Calculated properties

crystal & system & theory & remark & C44 [GPa] & C55 [GPa] & C66 [GPa] \\
\hline
polar orthorhombic (Pca21) ZrO2 with La on 6.25% of the cation sites and compensating vacancies on 1.56% of the O sites & (111) film at -3% biaxial strain, one quasi-random Zr30La2O63 cell, single domain, axis 1 the long one and 3 along the polarization as counted from fluorite & r²SCAN & not checked against measurements & 65 & 52 & 87 \\
Hf0.5Zr0.5O2 (polar orthorhombic Pca2₁) doped with Sr on 3.12% of the cation sublattice and charge-balanced by vacancies on 1.56% of O sites & (111) film at +3% biaxial strain, one quasi-random Zr16Hf15SrO63 cell, single domain, axis 1 the long one and 3 along the polarization as counted from fluorite & r2SCAN+rVV10 & not checked against measurements & 69 & 40 & 79 \\
polar orthorhombic (Pca2_1) HfO2, Zr on 25% of cation sites, dopants filling adjacent cation planes in turn, planes normal to the polar phase's c axis & stress-free, Hf24Zr8O64 cell, single domain, axis 1 the long one and 3 along the polarization as counted from fluorite & r²SCAN & not checked against measurements & 95 & 91 & 134 \\
HfO2 (polar orthorhombic Pca2₁) doped with Al on 6.25% of the cation sublattice and charge-balanced by vacancies on 1.56% of O sites & (111) film at 0% biaxial strain, one quasi-random Hf30Al2O63 cell, single domain, axis 1 the long one and 3 along the polarization as counted from fluorite & r²SCAN & not checked against measurements & 78 & 61 & 103 \\
polar orthorhombic ZrO2 with C substituting for 6.25% of the cations & stress-free, one quasi-random Zr30C2O64 cell, single domain, axis 1 the long one and 3 along the polarization as counted from fluorite & DFT-LDA & not checked against measurements & 73 & 75 & 105 \\
HfO2 (polar orthorhombic Pca2₁) doped with Ba on 6.25% of the cation sublattice and charge-balanced by vacancies on 3.12% of O sites & (001) film at +2% biaxial strain, one quasi-random Hf30Ba2O62 cell, single domain, axis 1 the long one and 3 along the polarization as counted from fluorite & r2SCAN+rVV10 & not checked against measurements & 83 & 61 & 86 \\
polar orthorhombic (Pca21) Hf0.5Zr0.5O2 with La on 6.25% of the cation sites and compensating vacancies on 1.56% of the O sites & (001) film at +3% biaxial strain, one quasi-random Hf15Zr15La2O63 cell, single domain, axis 1 the long one and 3 along the polarization as counted from fluorite & DFT-LDA & not checked against measurements & 78 & 56 & 86 \\
ZrO2 (polar orthorhombic Pca2₁) doped with Ga on 6.25% of the cation sublattice and charge-balanced by vacancies on 1.56% of O sites & (001) film at -1% biaxial strain, one quasi-random Zr30Ga2O63 cell, single domain, axis 1 the long one and 3 along the polarization as counted from fluorite & DFT-LDA & not checked against measurements & 70 & 69 & 113 \\
Hf0.5Zr0.5O2 (polar orthorhombic, Pca2_1) co-doped with Gd on 3.12% and Sc on 3.12% of cation sites, with charge-compensating vacancies on 1.56% of the O sublattice & stress-free, one quasi-random Hf15Zr15GdScO63 cell, single domain, axis 1 the long one and 3 along the polarization as counted from fluorite & DFT-LDA & not checked against measurements & 85 & 86 & 121 \\
HfO2 (polar orthorhombic Pca2₁) doped with Mg on 6.25% of the cation sublattice and charge-balanced by vacancies on 3.12% of O sites & (001) film at +2% biaxial strain, one quasi-random Hf30Mg2O62 cell, single domain, axis 1 the long one and 3 along the polarization as counted from fluorite & DFT-LDA & not checked against measurements & 77 & 75 & 99 \\
polar orthorhombic HfO2 with Ti substituting for 6.25% of the cations & (111) film at +1% biaxial strain, one quasi-random Hf30Ti2O64 cell, single domain, axis 1 the long one and 3 along the polarization as counted from fluorite & GGA-PBEsol & not checked against measurements & 85 & 72 & 120 \\
Hf0.5Zr0.5O2 (polar orthorhombic, Pca2_1) co-doped with Al on 6.25% and Ce on 3.12% of cation sites, with charge-compensating vacancies on 1.56% of the O sublattice & stress-free, one quasi-random Zr15Hf14Al2CeO63 cell, single domain, axis 1 the long one and 3 along the polarization as counted from fluorite & r²SCAN & not checked against measurements & 81 & 65 & 107 \\
polar o-ZrO2 co-doped with cation-site Sc (12.5%) and anion-site F (6.25%) & stress-free, one quasi-random Zr28Sc4O60F4 cell, single domain, axis 1 the long one and 3 along the polarization as counted from fluorite & GGA-PBEsol & not checked against measurements & 77 & 80 & 110 \\
polar orthorhombic HfO2 (space group Pca2_1) with 6.25% of the cations replaced by Sc and 6.25% by Nb & stress-free, one quasi-random Hf28Sc2Nb2O64 cell, single domain, axis 1 the long one and 3 along the polarization as counted from fluorite & HSE & not checked against measurements & 96 & 87 & 131 \\
Hf0.5Zr0.5O2 (polar orthorhombic Pca2₁) doped with Y on 6.25% of the cation sublattice and charge-balanced by vacancies on 1.56% of O sites & (111) film at +1% biaxial strain, one quasi-random Hf15Zr15Y2O63 cell, single domain, axis 1 the long one and 3 along the polarization as counted from fluorite & DFT-LDA & not checked against measurements & 82 & 77 & 114 \\
Hf0.5Zr0.5O2 (polar orthorhombic Pca2₁) doped with Ga on 6.25% of the cation sublattice and charge-balanced by vacancies on 1.56% of O sites & (001) film at +2% biaxial strain, one quasi-random Hf15Zr15Ga2O63 cell, single domain, axis 1 the long one and 3 along the polarization as counted from fluorite & DFT-LDA & not checked against measurements & 73 & 58 & 91 \\
polar orthorhombic (Pca21) ZrO2 with N on 3.12% of the anion sites and compensating vacancies on 1.56% of the O sites & (001) film at -2% biaxial strain, Zr32O61N2 cell, single domain, axis 1 the long one and 3 along the polarization as counted from fluorite & DFT-LDA & not checked against measurements & 82 & 95 & 134 \\
polar orthorhombic ZrO2 with Ce substituting for 9.38% of the cations & stress-free, one quasi-random Zr29Ce3O64 cell, single domain, axis 1 the long one and 3 along the polarization as counted from fluorite & HSE & not checked against measurements & 84 & 73 & 110 \\
polar orthorhombic (Pca21) ZrO2 with Lu on 12.5% of the cation sites and Nb on 12.5% of the cation sites & stress-free, one quasi-random Zr24Lu4Nb4O64 cell, single domain, axis 1 the long one and 3 along the polarization as counted from fluorite & r2SCAN+rVV10 & not checked against measurements & 83 & 83 & 121 \\
polar o-phase of Hf0.5Zr0.5O2 (Pca2₁) & (011) film at +1% biaxial strain, one quasi-random Hf16Zr16O64 cell, single domain, axis 1 the long one and 3 along the polarization as counted from fluorite & DFT-LDA & not checked against measurements & 91 & 92 & 132 \\
polar o-Hf0.5Zr0.5O2 co-doped with cation-site Gd (6.25%) and anion-site F (3.12%) & stress-free, one quasi-random Hf15Zr15Gd2O62F2 cell, single domain, axis 1 the long one and 3 along the polarization as counted from fluorite & r2SCAN+rVV10 & not checked against measurements & 89 & 88 & 125 \\
ZrO2 (polar orthorhombic, Pca2_1) co-doped with La on 12.5% and Ce on 6.25% of cation sites, with charge-compensating vacancies on 3.12% of the O sublattice & stress-free, one quasi-random Zr26La4Ce2O62 cell, single domain, axis 1 the long one and 3 along the polarization as counted from fluorite & r²SCAN & not checked against measurements; the polar phase is strongly distorted & 67 & 58 & 76 \\
polar orthorhombic (Pca21) Hf0.5Zr0.5O2 with Ba on 3.12% of the cation sites and compensating vacancies on 1.56% of the O sites & (001) film at -1% biaxial strain, one quasi-random Zr16Hf15BaO63 cell, single domain, axis 1 the long one and 3 along the polarization as counted from fluorite & r²SCAN & not checked against measurements & 90 & 88 & 124 \\
polar orthorhombic Hf0.5Zr0.5O2 with Ce substituting for 6.25% of the cations & (111) film at +3% biaxial strain, one quasi-random Hf15Zr15Ce2O64 cell, single domain, axis 1 the long one and 3 along the polarization as counted from fluorite & GGA-PBEsol & not checked against measurements & 70 & 38 & 84 \\